First-principles data

a TiTaSn(001) slab [I4/mmm, no. 139] (thickness t = 14.6 Å) was studied in PET-OMAD-S (machine-learned potential), where its surface energy equals 0.85 J/m2.
Pd2B [Pnnm, no. 58] was studied in HSEsol, where its theoretical band gap equals 0.00 eV.